DFT results

Mg4Zn3NiO8 (space group P3m1, No. 156); rigid-ion Morse (force field); bulk modulus B 133 GPa
TiNbAu8 (space group P4/m, No. 83); r2SCAN; bulk modulus B 163 GPa
VB2F8 (space group C2/m, No. 12); MACE-MPA-0+D3(BJ) (machine-learned potential) (remark: doubtful: it relaxed to a cell whose proportions differ from the given one's by over 8%); bulk modulus B 25 GPa
Ta3W3C2N4 (space group P3m1); PET-OMAD-S (machine-learned potential); bulk modulus B 346 GPa
Sc6AlGaO (space group F-43m, No. 216); SevenNet-0 (machine-learned potential); bulk modulus B 110 GPa
LaSnO (space group P4/nmm); r2SCAN; bulk modulus B 66 GPa
ZrCuAl (space group P-62m, No. 189); PBEsol; bulk modulus B 133 GPa
NaAgGa2Te4 (space group I-42m, No. 121); PET-OMat-S+D3(BJ) (machine-learned potential); bulk modulus B 36 GPa
Y3Ag2Si4 (space group C2/m, No. 12); PBEsol; bulk modulus B 98 GPa
AgCuF6 (space group R-3, No. 148); PBEsol; bulk modulus B 25 GPa
rock-salt CuO; PBEsol; bulk modulus B 206 GPa
Cu3SbS4 (space group P-43m, No. 215); PET-OMAD-S (machine-learned potential); bulk modulus B 76 GPa
La4SnPbO10 (space group P2/m); MACE-MPA-0 (machine-learned potential); bulk modulus B 132 GPa
Cs2AlGaC4O12 (space group P-1); MACE-MPA-0 (machine-learned potential); bulk modulus B 53 GPa
V2WFe (space group Fm-3m, No. 225); PBEsol; bulk modulus B 256 GPa
ordered Bi2Te0.5Se2.5 (space group Cm, No. 8); r²SCAN+D3(BJ); bulk modulus B 31 GPa
Zr3TaC2 (space group P-3m1, No. 164); MACE-MPA-0 (machine-learned potential); bulk modulus B 123 GPa
Zn3Se2S (space group I-4m2, No. 119); r2SCAN; bulk modulus B 71 GPa
Hf2Ti2Cr3N7 (space group R3m, No. 160); MACE-MPA-0 (machine-learned potential); bulk modulus B 233 GPa
LaYBi (space group P4/nmm, No. 129); PBEsol; bulk modulus B 56 GPa
WMo2Ru3 (space group P-6m2); PET-OMat-S (machine-learned potential); bulk modulus B 260 GPa
ScRh2Sn (space group P4/mmm, No. 123); HSE06; bulk modulus B 171 GPa
MgZn2Se3 (space group I-4m2, No. 119); PET-OMat-S (machine-learned potential); bulk modulus B 52 GPa
VMn2As (space group Fm-3m, No. 225); PBEsol; bulk modulus B 264 GPa